Simulation summary

crystal & symmetry & case & functional & remark & result \\
\hline
germanium diselenide & I-42d & at 4 GPa & DFT (r2SCAN) & - & hole conductivity effective mass (directional harmonic mean) 0.360 m_0 \\
PbSnGe4Si10 & Amm2 & +0.75% biaxial strain in the (010) plane & DFT (r2SCAN) & - & hole conductivity effective mass (directional harmonic mean) 0.156 m_0; E(ε) − E(0) 1.363 meV per atom; mean in-plane stress (negative in compression) 1.352 GPa \\
RhKSe2 & R-3m & -1% uniaxial strain along [0001] & DFT (PBEsol) & - & hole conductivity effective mass (directional harmonic mean) 1.124 m_0; E(ε) − E(0) 0.410 meV per atom; uniaxial normal stress (compression negative) -0.523 GPa \\
C4H9N7 & P21/m & at 8 GPa & r2SCAN+rVV10 & doubtful & hole conductivity effective mass (directional harmonic mean) 4.355 m_0 \\
c-boron arsenide & - & - & DFT (r2SCAN) & - & hole conductivity effective mass (directional harmonic mean) 0.218 m_0 \\
AuYO2 & P63/mmc & - & SCAN & doubtful & hole conductivity effective mass (directional harmonic mean) 0.744 m_0 \\
chalcopyrite copper aluminum ditelluride & - & +1.6% uniaxial strain along [100] & DFT (PBEsol) & - & hole conductivity effective mass (directional harmonic mean) 0.238 m_0; E(ε) − E(0) 0.958 meV per atom; uniaxial normal stress (compression negative) 0.743 GPa \\
Zn2In2O5 & P-3m1 & - & DFT (LDA) & doubtful & hole conductivity effective mass (directional harmonic mean) 1.770 m_0 \\
magnesium sesquicarbide & Pnnm & -2% biaxial strain in the (001) plane & DFT (PBEsol) & doubtful & hole conductivity effective mass (directional harmonic mean) 1.298 m_0 \\
ScB2N3 & P63/m & - & r2SCAN+rVV10 & - & hole conductivity effective mass (directional harmonic mean) 1.093 m_0 \\
Ga2SeTe2 & Imm2 & +1.5% uniaxial strain along [100] & GLLB-SC & - & hole conductivity effective mass (directional harmonic mean) 0.445 m_0 \\
Li2Ta2SeS3 & P3m1 & - & DFT (LDA) & - & hole conductivity effective mass (directional harmonic mean) 0.598 m_0 \\
SbNO & Cc & - & GLLB-SC & - & hole conductivity effective mass (directional harmonic mean) 3.662 m_0 \\
Hf3Si3N8 & R3 & +3% biaxial strain in the (0001) plane & MS2 & doubtful & hole conductivity effective mass (directional harmonic mean) 1.766 m_0 \\
ZrTeClI & R3m & - & DFT (LDA) & - & hole conductivity effective mass (directional harmonic mean) 0.796 m_0 \\
ordered Sn0.125Ge0.125Si0.75 & I-4 & - & DFT (PBEsol) & - & hole conductivity effective mass (directional harmonic mean) 0.186 m_0 \\